DFT results

| Compound | Symmetry | System | Theory | Remark | Result |
|---|---|---|---|---|---|
| yttrium–scandium co-doped tetragonal HfO2 (P42/nmc), on 6.25% and 6.25% of cation sites respectively, with 3.12% of O sites vacant as compensation | - | zero stress, one Hf28Y2Sc2O62 special quasirandom structure (SQS) | r²SCAN | the same calculation in r2SCAN+rVV10 missed its lab check; the tetragonal cell is distorted, and is tetragonal only on average | one third of the trace of the static dielectric tensor at fixed strain 26.7; lowest principal static dielectric constant at constant strain 22.1; intermediate principal value of the clamped static dielectric tensor 27.7; highest principal static k value at fixed strain 30.2 |
| O vacancy near the SiO2/GaN interface, polar faces of GaN | - | interface 1, GaN (0001) (Ga face)/amorphous SiO2, d = 1.2 Å into the SiO2, site bonded to 1 Ga + 1 Si atoms | TASK | one site in one model; a metastable level in HSE06; the same calculation in HSE06 missed its lab check | Et − Ev (+2/+1), GaN 1.99 eV; Et − Ev (+1/0), GaN 1.45 eV |
| clean Ru(0001) single-crystal surface | - | ordered monolayer of the phosphonic acid C11H25O3P (R-PO(OH)2 → RPO3H* + ½ H2, R = undecyl), grafting density 3.97 molecules/nm², 1 per simulation cell | rev-vdW-DF2 | - | number of gauche torsions along the tails, Ng 0 per cell; mean number of surface anchoring bonds 3 per molecule; mean O_ads–Ru_surf bond length 2.25 angstrom |
| monoclinic HZO | Pc | Ge-on-Hf substitution, polar orthorhombic phase, Hf and Zr in alternate (001) planes, charge -1, spin 1/2, about C1 symmetry, nucleus: Ge with 3 O at 1.85 to 1.93 Å, part of the defect and with the most spin | HSE | this charge is never the stable one; the isotropic part lacks core polarization | ⁷³Ge Fermi contact hyperfine interaction -1127 MHz; b(⁷³Ge) (hyperfine tensor with A∥ = a + 2b) -13.4 MHz |
| β-ZrF4 (100) surface | - | ligand transfer F* + AlCl(CH3)2 → Cl* + AlF(CH3)2, which hands Cl to a top Zr atom (originally bonded to 6 F), surface unit cell of 1.54 nm² | transition-state theory on RPBE//r²SCAN+rVV10 | r2SCAN+rVV10 missed its lab check on barriers; a higher saddle may lie on the way; a lower path may exist; the products lie above the transition state | log10 of the first-order rate constant in s⁻¹ for reaction of the adsorbed reactant at 150 °C 10.1; log10 of the first-order rate constant in s⁻¹ for reaction of the adsorbed reactant at 250 °C 10.6; log10 of the first-order rate constant in s⁻¹ for reaction of the adsorbed reactant at 350 °C 10.9 |
| fcc Ir(100) with an ordered (1×1) H monolayer | - | primitive surface mesh | LAK + Boltzmann transport | the same calculation in r2SCAN missed its lab check; the layer's order was imposed; the layer has no moiré or disorder to scatter from | diffuse scattering fraction 1 - p (0 for specular scattering) 0.224; thickness-normalized surface resistivity contribution, Δρ·t per surface, thick film 1.68 μΩ cm nm |
| AlH2Br on the mixed aluminum/scandium-terminated Al3Sc (111) surface | - | - | rev-vdW-DF2 | this method missed its lab check on binding energies; some starts fell apart, so it may be short-lived | G_ads (harmonic), 10 Pa, 200 °C -0.49 eV; G_ads (harmonic), 10 Pa, 300 °C -0.24 eV; G_ads (harmonic), 10 Pa, 400 °C 0.01 eV |
| 6R-calcium disilicide | R-3m | structure optimized with r2SCAN | r²SCAN | - | a-axis ρ₀λ figure of merit in the constant-mean-free-path approximation 37.6 ×10⁻¹⁶ Ω m²; c-axis ρ₀λ figure of merit in the constant-mean-free-path approximation 78.0 ×10⁻¹⁶ Ω m²; ratio λ/⟨σ⟩ of mean free path to direction-averaged conductivity (constant λ) 45.5 ×10⁻¹⁶ Ω m² |